DFT results

Q: What does DFT (r2SCAN) give for ordered Ti2Se2.5S0.5 in C2/m?
A: The real part of the dielectric function at 633 nm is -0.56 and the optical dielectric constant (imaginary part, 633 nm) is 13.